DFT results

mBEEF run on cubic ZrMgF6, bismuth-for-zirconium substitution (Bi_Zr), 1 in every 4 substituted finished: theoretical maximum gap around the Fermi energy = 4.878 eV, theoretical occupied-unoccupied gap = 0.542 eV
r²SCAN run on CuLaO3 (space group Ama2, #40), hafnium-for-lanthanum substitution (Hf_La), 1 in every 6 substituted finished: theoretical maximum gap around the Fermi energy = 0.997 eV, theoretical occupied-unoccupied gap = 0.000 eV
TASK run on ThCaRb2Se4 (space group P2/m, #10), neutral thorium self-interstitial (Th_i), 32-atom host supercell finished: theoretical maximum gap around the Fermi energy = 2.534 eV, theoretical occupied-unoccupied gap = 0.430 eV
TASK run on Ga4Al3P7 (space group Imm2), In substituting for Ga (site 2 of 2), 1 in 8 finished: theoretical maximum gap around the Fermi energy = 2.293 eV, theoretical occupied-unoccupied gap = 2.293 eV
HSE run on MgGeSn2O6 (space group R3, #146) finished: theoretical maximum gap around the Fermi energy = 3.072 eV, theoretical occupied-unoccupied gap = 3.072 eV
HSE run on MnPbNa2Br6 (space group R3, #146) finished: theoretical maximum gap around the Fermi energy = 3.896 eV, theoretical occupied-unoccupied gap = 3.896 eV, maximum atom-resolved spin moment = 4.662 Bohr magnetons
r²SCAN+D3(BJ)-ATM run on Ag4Cl3Br (space group I-42m, #121), tellurium-for-chlorine substitution (Te_Cl) (site 2 of 2), 1 in every 12 substituted finished: theoretical maximum gap around the Fermi energy = 1.214 eV, theoretical occupied-unoccupied gap = 0.000 eV
TASK run on HfSiO4 (space group I41/amd), Rh substituting for Hf, 1 in 8 finished: theoretical maximum gap around the Fermi energy = 2.957 eV, theoretical occupied-unoccupied gap = 0.492 eV; vs measured: undoped HfSiO4 (amorphous): band gap 6.0 eV